First-principles data

1. ScPd4In intermetallic [C2/m]: r2SCAN meta-GGA states at the Fermi level per eV per atom of its element (Sc 3d) 0.46, states at the Fermi level per eV per atom of its element (Pd 4d) 0.16, states at the Fermi level per eV per atom of its element (In 5s) 0.073, states at the Fermi level per eV per atom of its element (In 5p) 0.42
2. BaMgSn6 intermetallic [P4/mmm]: r2SCAN meta-GGA absorption of a small sphere in water (400 to 700 nm) 14 μm²/μm³, absorption of a small sphere in water (700 to 1350 nm) 3.8 μm²/μm³